Simulation summary

According to PBEsol, RbAsH4 (space group C2, no. 5) has a softest optical mode frequency at q = 0 (negative if unstable) of 52.11 cm-1. At the HSE06 level, Sc4ZrN5 (space group I4/m) (-1% biaxial strain in the (100) plane) shows a calculated Eg of 0.00 eV. At the r2SCAN level, Mg2NiGaO6 (space group R3, no. 146) (+1% equibiaxial strain in (0001), other strain components zero) shows a D(E) averaged from about 0.2 eV below to about 0.2 eV above EF of 0.496 states/eV per atom, a spin polarization ratio near the Fermi energy of -96.70 %, a maximum local spin moment of 0.173 μ_B, a strain energy per atom of 2.414 meV/atom and an average in-plane stress (tensile positive) of 4.437 GPa. At the MS-PBEl level, Mo3Al2 (space group P4/mbm) (at 10 GPa) shows a D(E) averaged from about 0.2 eV below to about 0.2 eV above EF of 0.738 states/eV per atom.